Calculated properties

[LAK + Boltzmann transport with a constant mean free path] YCd3 (Fm-3m), r2SCAN structure (remark: not checked against measurements): orbital MR (B ⊥ I, Bλ = 100 T nm, three-axis average) = 0.30 %, orbital MR (B ⊥ I, Bλ = 1000 T nm, three-axis average) = 12 %, ordinary (orbital) longitudinal magnetoresistance averaged over three axes at a field–mean-free-path product of 100 T nm = 0.37 %, ordinary (orbital) longitudinal magnetoresistance averaged over three axes at a field–mean-free-path product of 1000 T nm = 13 %
[r²SCAN + Boltzmann transport with a constant mean free path] ZrCo3B2 (P6/mmm), r2SCAN structure (remark: not checked against measurements; the lattice has imaginary phonons at 295 K in one or more functionals): orbital MR (B ⊥ I, Bλ = 100 T nm, three-axis average) = 1.7 %, orbital MR (B ⊥ I, Bλ = 1000 T nm, three-axis average) = 42 %, ordinary (orbital) longitudinal magnetoresistance averaged over three axes at a field–mean-free-path product of 100 T nm = 1.0 %, ordinary (orbital) longitudinal magnetoresistance averaged over three axes at a field–mean-free-path product of 1000 T nm = 19 %
[r²SCAN with spin–orbit coupling + Boltzmann transport with a constant mean free path] PtSrAs (P6_3/mmc), structure optimized with r2SCAN (remark: not checked against measurements): orbital MR (B ⊥ I, Bλ = 100 T nm, three-axis average) = 0.60 %, orbital MR (B ⊥ I, Bλ = 1000 T nm, three-axis average) = 34 %, ordinary (orbital) longitudinal magnetoresistance averaged over three axes at a field–mean-free-path product of 100 T nm = 0.15 %, ordinary (orbital) longitudinal magnetoresistance averaged over three axes at a field–mean-free-path product of 1000 T nm = 2.9 %
[PBEsol + Boltzmann transport with a constant mean free path] Bi2Tl (P6/mmm), structure optimized with r2SCAN (remark: not checked against measurements; without dispersion, so weakly bound layers or chains may lie too far apart; the lattice has imaginary phonons at 295 K in one or more functionals): orbital MR (B ⊥ I, Bλ = 100 T nm, three-axis average) = 1.6 %, orbital MR (B ⊥ I, Bλ = 1000 T nm, three-axis average) = 36 %, ordinary (orbital) longitudinal magnetoresistance averaged over three axes at a field–mean-free-path product of 100 T nm = 0.50 %, ordinary (orbital) longitudinal magnetoresistance averaged over three axes at a field–mean-free-path product of 1000 T nm = 7.7 %
[PBEsol + Boltzmann transport with a constant mean free path] ThCr2Si2-type Rh2BaAs2, structure optimized with r2SCAN (remark: not checked against measurements): orbital MR (B ⊥ I, Bλ = 100 T nm, three-axis average) = 0.92 %, orbital MR (B ⊥ I, Bλ = 1000 T nm, three-axis average) = 31 %, ordinary (orbital) longitudinal magnetoresistance averaged over three axes at a field–mean-free-path product of 100 T nm = 0.37 %, ordinary (orbital) longitudinal magnetoresistance averaged over three axes at a field–mean-free-path product of 1000 T nm = 13 %
[r²SCAN + Boltzmann transport with a constant mean free path] Heusler SnNi2Lu, structure optimized with r2SCAN (remark: not checked against measurements): orbital MR (B ⊥ I, Bλ = 100 T nm, three-axis average) = 1.6 %, orbital MR (B ⊥ I, Bλ = 1000 T nm, three-axis average) = 38 %, ordinary (orbital) longitudinal magnetoresistance averaged over three axes at a field–mean-free-path product of 100 T nm = 0.92 %, ordinary (orbital) longitudinal magnetoresistance averaged over three axes at a field–mean-free-path product of 1000 T nm = 17 %
[r²SCAN with spin–orbit coupling + Boltzmann transport with a constant mean free path] CsCu4Se3 (P4/mmm), r2SCAN structure (remark: not checked against measurements): orbital MR (B ⊥ I, Bλ = 100 T nm, three-axis average) = 0.78 %, orbital MR (B ⊥ I, Bλ = 1000 T nm, three-axis average) = 31 %, ordinary (orbital) longitudinal magnetoresistance averaged over three axes at a field–mean-free-path product of 100 T nm = 0.17 %, ordinary (orbital) longitudinal magnetoresistance averaged over three axes at a field–mean-free-path product of 1000 T nm = 2.9 %
[LAK + Boltzmann transport with a constant mean free path] Rh2BaGe2 (I4/mmm), structure optimized with r2SCAN (remark: not checked against measurements): orbital MR (B ⊥ I, Bλ = 100 T nm, three-axis average) = 0.84 %, orbital MR (B ⊥ I, Bλ = 1000 T nm, three-axis average) = 20 %, ordinary (orbital) longitudinal magnetoresistance averaged over three axes at a field–mean-free-path product of 100 T nm = 0.23 %, ordinary (orbital) longitudinal magnetoresistance averaged over three axes at a field–mean-free-path product of 1000 T nm = 5.6 %
[PBEsol + Boltzmann transport with a constant mean free path] α-zirconium (P6_3/mmc), structure optimized with r2SCAN (remark: not checked against measurements): orbital MR (B ⊥ I, Bλ = 100 T nm, three-axis average) = 1.0 %, orbital MR (B ⊥ I, Bλ = 1000 T nm, three-axis average) = 31 %, ordinary (orbital) longitudinal magnetoresistance averaged over three axes at a field–mean-free-path product of 100 T nm = 0.41 %, ordinary (orbital) longitudinal magnetoresistance averaged over three axes at a field–mean-free-path product of 1000 T nm = 9.4 %
[HSE06 + Boltzmann transport with a constant mean free path] FeB-type titanium monosilicide (Pnma), relaxed using the r2SCAN functional, b the shortest axis and a the longest (remark: not checked against measurements): orbital MR (B ⊥ I, Bλ = 100 T nm, three-axis average) = 5.1 %, orbital MR (B ⊥ I, Bλ = 1000 T nm, three-axis average) = 150 %, ordinary (orbital) longitudinal magnetoresistance averaged over three axes at a field–mean-free-path product of 100 T nm = 2.2 %, ordinary (orbital) longitudinal magnetoresistance averaged over three axes at a field–mean-free-path product of 1000 T nm = 39 %
[PBEsol + Boltzmann transport with a constant mean free path] caesium-I, structure optimized with r2SCAN (remark: not checked against measurements): orbital MR (B ⊥ I, Bλ = 100 T nm, three-axis average) = 0.041 %, orbital MR (B ⊥ I, Bλ = 1000 T nm, three-axis average) = 1.3 %, ordinary (orbital) longitudinal magnetoresistance averaged over three axes at a field–mean-free-path product of 100 T nm = 0.039 %, ordinary (orbital) longitudinal magnetoresistance averaged over three axes at a field–mean-free-path product of 1000 T nm = 1.2 %
[r²SCAN + Boltzmann transport with a constant mean free path] beta′-ZnCu, structure optimized with r2SCAN (remark: not checked against measurements): orbital MR (B ⊥ I, Bλ = 100 T nm, three-axis average) = 0.72 %, orbital MR (B ⊥ I, Bλ = 1000 T nm, three-axis average) = 14 %, ordinary (orbital) longitudinal magnetoresistance averaged over three axes at a field–mean-free-path product of 100 T nm = 0.12 %, ordinary (orbital) longitudinal magnetoresistance averaged over three axes at a field–mean-free-path product of 1000 T nm = 5.6 %